amorphous SiO2 with 4.1 OH per nm², reaction O-H* + O-ZnCl* → (O)2Zn* + HCl (later ligand exchange; following O-H* + ZnCl2 → O-ZnCl* + HCl; the grafted Zn is bonded to one O and one OH of the surface), 1.45 nm² cell / rev-vdW-DF2//r²SCAN+rVV10 (remark: not checked against measurements; may be largely strain; one patch of a glass that a learned potential made) / ΔE_rxn (separated products) 1.87 eV / ΔEr to the adsorbed product state, prior to desorption 1.35 eV / energy required to desorb the gaseous product 0.52 eV
bare Ge(100), with buckled dimers (p(2×2)), reaction WF5* → WF4* + F* (further dissociation; following WF6 → WF5* + F*; the grafted W is bonded to one Ge of the surface), 1.28 nm² cell / HSE06-D3(BJ)//r²SCAN+rVV10 (remark: not checked against measurements) / reaction energy, E(products) − E(reactants) 0.34 eV / energy of reaction to the product, lowest-energy site found 0.26 eV
the reaction Al(CH3)3* → Al(CH3)2* + CH3* on Al/Ru-terminated RuAl(110) / RPBE//rev-vdW-DF2 (remark: this method puts whole depositions too far uphill) / energy change of the surface reaction, each species adsorbed on its own -0.27 eV
reaction Ir(Cp)* → Ir(cyclo[CCHCHCHCH])* + H* on Ir(100) / rev-vdW-DF2 (remark: this method puts whole depositions too far uphill; an adsorbate's ring lies on the surface, and has nearly left its metal) / energy change of the surface reaction, each species adsorbed on its own 0.17 eV
N₂H₄* + O* → NH₂NH* + OH* over Ru(101̄5) at an O precoverage of 8.9 per nm², 1.35 nm² cell / optB88-vdW//rev-vdW-DF2 (remark: not checked against measurements; the layer rearranges into a higher form than its reference, and a lower one may exist; the search may have missed a lower arrangement of the layer) / energy change of the surface reaction, each species adsorbed on its own 0.00 eV
hydroxylated bixbyite Y2O3(111), with 3.1 bridging OH per nm², reaction O-H* + O-Y(C5H5)2* → (O)2Y(C5H5)* + CpH (later ligand exchange; following O-H* + YCp3 → O-Y(C5H5)2* + CpH; the grafted Y is bonded to one O and one OH of the surface), 1.94 nm² cell / rev-vdW-DF2//r²SCAN+rVV10 (remark: not checked against measurements) / ΔE_rxn (separated products) 1.30 eV / ΔEr at the best site identified, products at infinite separation 1.19 eV / ΔEr to the adsorbed product state, prior to desorption 1.49 eV
elementary step N₂* → 2N* on the Rh(100) surface / optB88-vdW//rev-vdW-DF2 (remark: not checked against measurements) / energy change of the surface reaction, each species adsorbed on its own -0.36 eV
Cl-treated α-Al₂O₃(0001) with 5.1 terminal Cl and 5.1 μ-OH per nm², reaction O-H* + Hf(NEtMe)4 → O-Hf(NEtMe)3* + HNEtMe (first ligand exchange), 1.37 nm² cell / ωB97M-V//r²SCAN+rVV10 (remark: not checked against measurements; other bonds change too) / reaction energy ΔE, separated reactants → separated products 0.16 eV / energy change from separated reactants to products still adsorbed on the surface -0.65 eV / energy required to desorb the gaseous product 0.82 eV
hydroxylated monoclinic HfO2(-111), with 2.3 terminal OH and 2.3 bridging OH per nm², reaction O-H* + O-SiH3* → (O)2SiH2* + H2 (later ligand exchange; following O-H* + SiH3(NiPr2) → O-SiH3* + HNiPr2; the grafted Si is bonded to two O of the surface), 1.31 nm² cell / r²SCAN+rVV10 (remark: not checked against measurements) / reaction energy to the separated products 0.06 eV / best-site reaction energy to the separated products -0.39 eV / energy change to the adsorbed products, before desorption 0.18 eV
MoI₂* + H* → MoI* + HI* step on the (110) facet of tetragonal-phase MoSi₂ with Mo/Si termination / RPBE//rev-vdW-DF2 (remark: this method puts whole depositions too far uphill) / energy change of the surface reaction, each species adsorbed on its own 1.75 eV
breakup of surface-bound SiHBr₂ into an adsorbed SiBr₂ fragment and one hydrogen adatom on the scandium/silicon-terminated (010) face of ScSi (c the shortest axis, b the longest) / r²SCAN+rVV10//rev-vdW-DF2 (remark: not checked against measurements; an adsorbate has partly split) / energy change of the surface reaction, each species adsorbed on its own -0.30 eV
otherwise clean (101̄0)-oriented InN surface, reaction SiH3* → SiH2* + H* (decomposition of an adsorbed fragment; the group's H moves to a surface N atom that is two bonds from its site, and its Si atom bonds to a surface In atom that is three or more bonds from its site) at two bonded surface atoms (In-H and N-SiH3), 1.61 nm² cell / RPBE//r²SCAN+rVV10 (remark: not checked against measurements; other bonds change too; the product isn't quite the equation's) / reaction energy, E(products) − E(reactants) 0.25 eV
surface reaction CH₃CH(CH₂)NCCH₃_ads → CH₃C(CH₂)NCCH₃_ads + H_ads on CoSi₂(110), Co/Si termination / rev-vdW-DF2 (remark: not checked against measurements; the surface itself rearranges) / energy change of the surface reaction, each species adsorbed on its own 0.32 eV
step Al(C₂H₅)(ad) + H(ad) → Al(ad) + C₂H₆(ad) on the Al termination of NiAl(100) / RPBE//rev-vdW-DF2 (remark: this method puts whole depositions too far uphill) / energy change of the surface reaction, each species adsorbed on its own 0.34 eV
the reaction CH3CH(CH2)CH3* → CH3C(CH2)CH3* + H* on Al-terminated Ni2Al3(10-11) / rev-vdW-DF2 (remark: not checked against measurements) / energy change of the surface reaction, each species adsorbed on its own -0.17 eV
AlH(CH₃)₂* decomposition to Al(CH₃)₂* + H* over Al/Sc-terminated Al₃Sc(111) with 10.3 atoms/nm² of predeposited scandium, 1.16 nm² cell / rev-vdW-DF2 (remark: this method puts whole depositions too far uphill; the program warned about an electronic state; it may split as it lands) / energy change of the surface reaction, each species adsorbed on its own -0.51 eV